First-principles data

Within DFT-PBEsol, Co in Fm-3m is found to have a bulk modulus of 237 GPa. As measured, Co (Fm-3m) has a bulk modulus of 187 GPa (fcc).
Within DFT-r2SCAN, Al2IrNb in I-4m2 is found to have an energy of formation of -0.53 eV/atom.
MoS3TeW in P3m1 (under biaxial strain of +1.5% in the (0001) plane) was studied in PBE+D3(BJ), where its energy relative to the unstrained cell equals 6.349 meV/atom and its mean in-plane stress, positive in tension equals 3.647 GPa.
Within DFT-PBE, O5SbTa in Cmcm (P = 3 GPa) is found to have a longest distance from Sb to its first shell of neighbours of 1.927 Å and a change in volume of -4.152 %.